At the rev-vdW-DF2 level, the reaction Co(acac)3* + H* → Co(acac)2* + Hacac* on Al/Co-terminated CoAl(110) (Hacac: acetylacetone (enol), acac: acetylacetonate) (remark: DFT didn't follow the whole path) shows a breaking Co-O bond distance at the TS of 2.22 angstrom, a dTS(O-H), forming bond of 1.28 angstrom, an abs(ν_imag) at the TS, rigid slab of 1259 cm⁻¹, a net Bader charge of the adsorbate at the transition state of -2.27 e and an E_ZPE(TS) − E_ZPE(IS) of -0.05 eV. According to rev-vdW-DF2, the reaction Co(CH3C(O)CHC(CH2)O)(acac)2* → Co(acac)2* + CH3C(O)CHC(CH2)O* on Co/Si-terminated CoSi(100) (acac: acetylacetonate) (remark: the barrier may be too low, as DFT didn't follow the whole path; the barrier may be far too high, as the path may not begin at the reactant's lowest pose) has a breaking Co-O bond distance at the TS of 2.81 angstrom, an abs(ν_imag) at the TS, rigid slab of 37 cm⁻¹, a net Bader charge of the adsorbate at the transition state of -1.98 e and an E_ZPE(TS) − E_ZPE(IS) of -0.11 eV. At the rev-vdW-DF2 level, the reaction CoO(iPr-amd)* → Co(iPr-amd)* + O* on Co(0001) (iPr-amd: N,N'-diisopropylacetamidinate) (remark: the saddle has no imaginary mode on a rigid slab; the barrier may be far too high, as the path may not begin at the reactant's lowest pose) shows a breaking Co-O bond distance at the TS of 2.98 angstrom, a net Bader charge of the adsorbate at the transition state of -1.26 e and an E_ZPE(TS) − E_ZPE(IS) of -0.05 eV.